Simulation summary

[DFT (PBEsol)] MnCo2AgN [#123]: elastic constant C13 = 104.9 GPa, elastic constant C33 = 280.1 GPa, elastic constant C44 = 62.99 GPa, largest spin moment on one atom = 2.705 μB, Poisson's ratio (Hill average) = 0.310, longitudinal speed of sound in a polycrystal = 5.769 km/s